DFT results

compound, symmetry, theory, remark, energy of mixing from GeSiO4 and GeTiO4 in the Pmmm structure [meV/atom]
Ge2TiSiO8, Pmmm, AM05, doubtful: it includes the strain energy of another functional's geometry, 9.915